Simulation summary

isolated slab with 6 metal-atom layers built from bulk ferroelectric Pca21 HfO2 in the (001) orientation, Ce-doped in the outermost cation plane of the negative polar face, 1 Hf replaced per 1×2 cell of 52 Å², 2 H⁺ per cell added to that face and 2 OH⁻ to the positive face, polar axis c; r²SCAN+rVV10 (remark: not checked against measurements); effective coordination number averaged over Ce sites 5.6; average Ce bond length 2.268 angstrom; mean Ce Bader charge 2.37 e; mean change of the bond vectors well away from the dopants 0.01 angstrom